compound, symmetry, theory, compression modulus [GPa]
tetragonal RbKF2 (rubidium potassium fluoride), "P4/mmm, tetragonal", PET-OMAD-S (machine-learned potential), 29